crystal; system; functional; remark; position of the +1/0 charge transition level relative to the valence-band maximum of 4H-SiC [eV]; +1/0 charge-transition level with respect to the 4H-SiC CBM, positive below it [eV]; +1/0 trap level above the valence band edge of amorphous SiO₂ [eV]; CTL (+1/0) depth below the a-SiO₂ CBM [eV]
H interstitial near the nitrided SiO₂/4H-SiC interface on the polar faces; depth 3.5 Å in a-SiO₂ from interface 1, Si-face 4H-SiC(0001)/nitrided SiO₂, binds to 1 O in charge state +1 and to 1 Si in charge state -1; hybrid DFT (HSE06); "one site in one model; a metastable level; its depth differs with its charge; this method missed its lab check"; 3.02; 0.12; 5.54; 1.93